Calculated properties

1. interstitial Si near the interface of SiO2 on Si3N4, 2.4 Å into the amorphous Si3N4 from interface 1, bonded to 2 N + 1 O + 1 Si at charge +2, bonded to 2 N + 1 Si at charge -2: HSE (remark: one site in one model; a metastable level; includes a wider rearrangement of the stack; the defect moves or rebonds away from this site; its depth differs with its charge; this method missed its lab check; includes rebonding) vertical charge transition level above the VBM of amorphous Si3N4 (charge -1 → 0) 0.93 eV, Franck-Condon relaxation energy in charge state 0 after the vertical transition from -1 2.39 eV, ΔQ between the relaxed geometries of charge states 0 and -1 18.5 amu^½ Å